| Formula | Theory | Remark | log10 of the rate per molecule in s⁻¹ at a co-reactant partial pressure of 100 Pa and 200 °C | log10 of the rate per molecule in s⁻¹ at a co-reactant partial pressure of 100 Pa and 300 °C | log10 of the rate per molecule in s⁻¹ at a co-reactant partial pressure of 100 Pa and 400 °C |
|---|---|---|---|---|---|
| gas-phase reaction WO2Br2 + NH3 → WO2Br(NH2) + HBr | transition-state theory on CCSD(T)//PBE0-D3(BJ) | not checked against measurements; the barrier from the reactants' complex may be much higher | -5.2 | -3.8 | -2.8 |